| Formula | Case | Method | Remark | Result |
|---|---|---|---|---|
| In(acac)3 adsorbed on hydroxylated bixbyite In2O3(111), with 3.4 bridging OH per nm² | coverage 0.56 per nm², intact | r²SCAN+rVV10 | partly dissociated, with a bond stretched by over 18%; a bond of the surface opens | largest-magnitude change in C-O bond length on adsorption (signed) 0.144 Å; largest change in d(C–C) from the free to the adsorbed molecule 0.106 Å |
| antiferrodistortive SrTiO<sub>3</sub> | Au on the Ti site (AuTi), net spin moment: 1 μB for charge 0, 0 μB for charge -1 | HISS | one charge is never the lowest (negative U); depends on the cell's size; may include a distortion of the host itself; such values missed their lab check | energy released on relaxing charge state 0 from the equilibrium geometry of charge state -1 to its own 1.33 eV; HR factor, q = 0, starting at the q = -1 geometry 48; effective vibrational energy ħΩ of the charge 0 state along the 0/-1 configuration coordinate 23 meV; energy released on relaxing charge state -1 from the equilibrium geometry of charge state 0 to its own 1.39 eV; HR factor, q = -1, starting at the q = 0 geometry 51; effective vibrational energy ħΩ of the charge -1 state along the 0/-1 configuration coordinate 23 meV |